Simulation summary

| Crystal | Space group | System | Theory | Remark | Result |
|---|---|---|---|---|---|
| Bi2InSbTe6 | - | sheet, +0.5% biaxial strain in its plane | DFT-PBE | - | mean distance to the nearest neighbour 3.042 Å; height between the outermost atoms 7.411 Å; shortest distance from Sb to its first shell of neighbours 2.960 Å; longest distance from Sb to its first shell of neighbours 3.251 Å |
| trigonal zinc(II) sulfide | P3m1, No. 156 | uniaxially strained by +2.4% along [1-100], zero transverse strain | DFT-r2SCAN | - | mean distance to the nearest neighbour 2.347 Å; shortest distance from S to its first shell of neighbours 2.345 Å; longest distance from S to its first shell of neighbours 2.363 Å |
| monoclinic ordered HgTe0.5S0.5 | Cm, No. 8 | using the Cd2TeS cell parameters | DFT-r2SCAN | - | mean distance to the nearest neighbour 2.623 Å; mean distance from the Hg site to its 4 nearest neighbours 2.697 Å |
| AuGaH4 | Cmmm | on the lattice of AuInH4 | rev-vdW-DF2 | - | mean distance to the nearest neighbour 1.608 Å; mean distance from the Ga site to its 2 nearest neighbours 1.545 Å |
| cadmium gallate spinel | - | +1% biaxial strain in (001), no Poisson relaxation | DFT-PBEsol | - | mean distance to the nearest neighbour 2.039 Å; shortest distance from Ga to its first shell of neighbours 2.020 Å; longest distance from Ga to its first shell of neighbours 2.030 Å |
| orthorhombic Sn2SiGeO8 | Pmmm, No. 47 | +2% biaxial strain in (001), no Poisson relaxation | DFT-PBEsol | - | mean distance to the nearest neighbour 1.934 Å; shortest distance from Si to its first shell of neighbours 1.848 Å; longest distance from Si to its first shell of neighbours 1.942 Å |
| monoclinic ordered MoS0.25Se1.75 | Pm, No. 6 | +3% biaxial strain in (001), no Poisson relaxation | r²SCAN+D3(BJ) | - | mean distance to the nearest neighbour 2.518 Å; shortest distance from S to its first shell of neighbours 2.427 Å; longest distance from S to its first shell of neighbours 2.439 Å |
| trigonal CdPbTe2 | P3m1, No. 156 | using the CdHgTe2 cell parameters | DFT-PBEsol | - | mean distance to the nearest neighbour 2.761 Å; mean distance from the Pb site to its 4 nearest neighbours 2.960 Å |
| tetragonal ordered InP0.5As0.5 | P-4m2, No. 115 | +1.2% [110]/[001] shear strain | DFT-PBEsol | - | mean distance to the nearest neighbour 2.569 Å; shortest distance from In to its first shell of neighbours 2.555 Å; longest distance from In to its first shell of neighbours 2.618 Å |
| corundum vanadium trioxide | - | +1.5% [0001]/[1-100] shear strain | DFT-PBEsol | - | mean distance to the nearest neighbour 1.944 Å; shortest distance from O to its first shell of neighbours 1.943 Å; longest distance from O to its first shell of neighbours 2.027 Å |
| hexagonal molybdenum mononitride | P6_3/mmc, No. 194 | +2% biaxial strain in (0001), no Poisson relaxation | DFT-PBE | - | mean distance to the nearest neighbour 2.188 Å; shortest distance from Mo to its first shell of neighbours 2.172 Å; longest distance from Mo to its first shell of neighbours 2.235 Å |
| Au4Ge3Si3 | P-6m2 | on the lattice of Pt4Ge3Si3 | DFT-PBE | - | mean distance to the nearest neighbour 2.535 Å; mean distance from the Au site to its 8 nearest neighbours 2.603 Å |
| tetragonal PrFe2GaBi | I4mm, No. 107 | using the PrFe2GaSb cell parameters | DFT (LDA) | doubtful | mean distance to the nearest neighbour 2.486 Å; mean distance from the Bi site to its 4 nearest neighbours 2.488 Å |
| Lu2AsPO8 | I-4m2 | +1.6% biaxial strain in the (100) plane, other dimensions held | DFT-PBEsol | - | mean distance to the nearest neighbour 1.736 Å; shortest distance from Lu to its first shell of neighbours 2.191 Å; longest distance from Lu to its first shell of neighbours 2.416 Å |
| rhombohedral AgBiSeTe | R3m, No. 160 | +2.4% biaxial strain in (11-20), no Poisson relaxation | DFT-PBEsol | - | mean distance to the nearest neighbour 2.791 Å; shortest distance from Te to its first shell of neighbours 2.835 Å; longest distance from Te to its first shell of neighbours 2.848 Å |
| orthorhombic ordered Sn0.5Ge0.5O2 | Cmmm, No. 65 | +1% biaxial strain in (001), no Poisson relaxation | DFT-PBEsol | - | mean distance to the nearest neighbour 1.943 Å; shortest distance from O to its first shell of neighbours 1.905 Å; longest distance from O to its first shell of neighbours 2.104 Å |
| HfTiS2Se2 | - | 2D form, ε = +1.5% along the shortest lattice translation, zero transverse strain | DFT-r2SCAN | - | mean distance to the nearest neighbour 2.508 Å; height between the outermost atoms 2.957 Å; shortest distance from S to its first shell of neighbours 2.458 Å; longest distance from S to its first shell of neighbours 2.515 Å |
| TaW3 | Ama2 | +2.25% uniaxial strain along [001], other dimensions held | DFT-PBE | - | mean distance to the nearest neighbour 2.649 Å; shortest distance from W to its first shell of neighbours 2.564 Å; longest distance from W to its first shell of neighbours 3.233 Å |
| GeBi2Te4 | - | 2D form, uniaxial ΔL/L0 = +1.6% along the in-plane direction orthogonal to a shortest lattice vector | DFT-PBE | - | mean distance to the nearest neighbour 3.050 Å; height between the outermost atoms 10.99 Å; shortest distance from Ge to its first shell of neighbours 3.026 Å; longest distance from Ge to its first shell of neighbours 3.042 Å; transverse strain in the plane -0.338 % |
| B3N2P | Imm2 | +1.6% uniaxial strain along [100], other dimensions held | DFT-r2SCAN | - | mean distance to the nearest neighbour 1.644 Å; shortest distance from N to its first shell of neighbours 1.593 Å; longest distance from N to its first shell of neighbours 1.688 Å |
| orthorhombic HfZrMo2N4 | Pmm2, No. 25 | +2% biaxial strain in (001), no Poisson relaxation | DFT-r2SCAN | - | mean distance to the nearest neighbour 2.234 Å; shortest distance from N to its first shell of neighbours 2.214 Å; longest distance from N to its first shell of neighbours 2.287 Å |
| alpha-cristobalite SiO2 | P41212 | -1.5% uniaxial strain along [001], other dimensions held | DFT-PBE | - | mean distance to the nearest neighbour 1.625 Å; shortest distance from O to its first shell of neighbours 1.625 Å; longest distance from O to its first shell of neighbours 1.625 Å |
| monoclinic Ti2NiCu | P2_1/m, No. 11 | uniaxially strained by +1.5% along [001], zero transverse strain | DFT (LDA) | - | mean distance to the nearest neighbour 2.480 Å; shortest distance from Cu to its first shell of neighbours 2.502 Å; longest distance from Cu to its first shell of neighbours 2.640 Å |
| hexagonal Na3Sb | P63/mmc | +1.5% biaxial strain in the (0001) plane, other dimensions held | DFT-PBEsol | - | mean distance to the nearest neighbour 3.121 Å; shortest distance from Sb to its first shell of neighbours 3.108 Å; longest distance from Sb to its first shell of neighbours 3.488 Å |